{"compound": "Sn2GeSi5", "space_group": "P-42m", "method": "r²SCAN", "conduction-band effective mass [m0]": 0.14}
{"compound": "Ag2CdI4", "space_group": "P-42m", "method": "r2SCAN+D3(BJ)-ATM", "conduction-band effective mass [m0]": 0.26}
{"compound": "ordered PbSnS1.5Te0.5", "space_group": "Amm2, #38", "method": "rVV10", "remark": "doubtful: the gap is so narrow that the bands may be inverted", "conduction-band effective mass [m0]": 0.32}
{"compound": "Fr3CsBr4F4", "space_group": "Amm2, #38", "method": "r²SCAN", "conduction-band effective mass [m0]": 1.26}
{"compound": "NaScCuAgCl6", "space_group": "R3, #146", "method": "r²SCAN", "remark": "doubtful", "conduction-band effective mass [m0]": 3.08}
{"compound": "SrPtSeO6", "space_group": "P312", "method": "GGA-PBEsol", "remark": "doubtful", "conduction-band effective mass [m0]": 1.47}
{"compound": "Ag2ZnSnSe3S", "space_group": "Cm, #8", "method": "r²SCAN", "remark": "doubtful: the gap is so narrow that the bands may be inverted", "conduction-band effective mass [m0]": 0.06}
{"compound": "K2InH5", "space_group": "P4/mmm, #123", "method": "MS2", "conduction-band effective mass [m0]": 0.43}
{"compound": "GeSi4C5", "space_group": "Imm2", "method": "LDA", "remark": "doubtful", "conduction-band effective mass [m0]": 0.30}
{"compound": "FrCs3Br4", "space_group": "Cmmm", "method": "r²SCAN", "conduction-band effective mass [m0]": 0.38}
{"compound": "BaSrBiAsO6", "space_group": "R3, #146", "method": "TASK", "conduction-band effective mass [m0]": 0.35}
{"compound": "MoWSe2Te2", "space_group": "P-6m2", "method": "r2SCAN+rVV10", "conduction-band effective mass [m0]": 0.44}